Simulation summary

inverse perovskite Ba3GeO in No. 62 / r2SCAN+rVV10 / quadrupole coupling size (O): 0.136 MHz / highest NQR line (O): 0.036 MHz